Calculations on ordered Zr₀.₅Hf₀.₅N (space group P4/mmm, No. 123) (on the lattice of ZrTiN2) with DFT (PBEsol) yield a lowest q = 0 optical phonon frequency ν_opt (minus sign if imaginary) of 191.4 cm-1.
With PET-OMAD-S (machine-learned potential), we obtain for MoSi2-type Al₂Os a lowest q = 0 optical phonon frequency ν_opt (minus sign if imaginary) of 243.3 cm-1.
With MACE-MPA-0 (machine-learned potential), we obtain for ordered Mo₀.₇₅W₀.₂₅Si₂ (space group Immm, No. 71) a lowest q = 0 optical phonon frequency ν_opt (minus sign if imaginary) of 138.6 cm-1.
Calculations on ordered Ge₀.₅Si₀.₅O₂ (space group Cmmm, No. 65) (+0.5% uniaxial strain along [100]) with DFT (PBE) yield a lowest q = 0 optical phonon frequency ν_opt (minus sign if imaginary) of 186.2 cm-1 and an average ε∞ of 3.946.
Calculations on AuCu₃OS (space group R3m, No. 160) with PBE+U+D3 (remark: doubtful: it relaxed to a cell whose proportions differ from the given one's by over 8%) yield a lowest q = 0 optical phonon frequency ν_opt (minus sign if imaginary) of 27.35 cm-1.
With DFT-LDA, we obtain for B2 RuAl (space group Pm-3m) (-3% uniaxial strain along [001]) a lowest q = 0 optical phonon frequency ν_opt (minus sign if imaginary) of 321.4 cm-1.
Calculations on ordered W₀.₅Mo₀.₅O₃ (space group P2₁, No. 4) (+2.4% biaxial strain in the (001) plane, other dimensions held) with PET-MAD-S 1.6 (machine-learned potential) yield a lowest q = 0 optical phonon frequency ν_opt (minus sign if imaginary) of -44.78 cm-1.
With r2SCAN meta-GGA, we obtain for ordered Hf₀.₅Zr₀.₅O₂ (space group Pc, No. 7) a lowest q = 0 optical phonon frequency ν_opt (minus sign if imaginary) of 108.8 cm-1, an average ε∞ of 4.699 and a directionally averaged long-wavelength refractive index of 2.168.
With SevenNet-l3i5+D3(BJ) (machine-learned potential), we obtain for InGa3Te4 (space group P3m1) a lowest q = 0 optical phonon frequency ν_opt (minus sign if imaginary) of 18.04 cm-1.
Calculations on ZnSe (space group P4/nmm) (+1.5% biaxial strain in the (001) plane) with r2SCAN+D3(BJ) yield a lowest q = 0 optical phonon frequency ν_opt (minus sign if imaginary) of 83.50 cm-1.
With r2SCAN meta-GGA, we obtain for ordered Sc₀.₅Al₀.₅N (space group R3̄m, No. 166) (+1% uniaxial strain along [11-20]) a lowest q = 0 optical phonon frequency ν_opt (minus sign if imaginary) of 213.1 cm-1.
Calculations on CMg₃Te (space group Pm3̄m, No. 221) (+1.6% biaxial strain in the (001) plane) with DFT (PBEsol) yield a lowest q = 0 optical phonon frequency ν_opt (minus sign if imaginary) of 108.4 cm-1.